Computed values

| Crystal | System | Theory | Remark | Lower limit of log10 of the uptake rate on Cu(111) over that on SiOCH (150 °C) | Upper limit of log10 of the uptake rate on Cu(111) over that on SiOCH (150 °C) |
|---|---|---|---|---|---|
| bare Cu(111) versus methylated amorphous SiO2 (a model of SiOCH), with 2.8 Si-CH3 and 1.4 OH per nm² | initial uptake of bis(ethylcyclopentadienyl)ruthenium after the inhibitor pyridine (100 Pa; a full layer wherever it stays), precursor at 10 Pa | transition-state theory on r²SCAN+rVV10 (no better than guessing on published processes) | this method missed its lab check on sticking probabilities; first steps on ideal surfaces, not a film's selectivity; one patch of a glass that a learned potential made; the limits are for a further step that takes 1 s or no time; the slab may have a lower form; this approach missed its lab check on selectivity; uptake on Cu(111) is rough; uptake on SiOCH may be too high | -7.5 | -3.5 |